Calculated properties

1. reduced-density amorphous InGaZnO₄ (ρ = 5.53 g cm⁻³), O atom (of a hydroxyl; neighbours In at 2.10 Å (which has 5 O), In at 2.10 Å (6 O); H at 0.990 Å; 0.99 Å from the defect) at interstitial H (charge +1; as a hydroxyl; nearest metals Ga at 2.5 Å, In at 2.7 Å, In at 2.7 Å, In at 2.8 Å and Zn at 3.1 Å), 1 eV broadening, energy scale calibrated to ZnO's measured peak: LAK with a full core hole on r2SCAN geometries (remark: not checked against measurements; a learned potential made the glass) O K-edge XAS peak cross-section (1st of 2 peaks) 0.66 Mb, cross section at the 2nd of 2 maxima in the O K-edge NEXAFS 1.50 Mb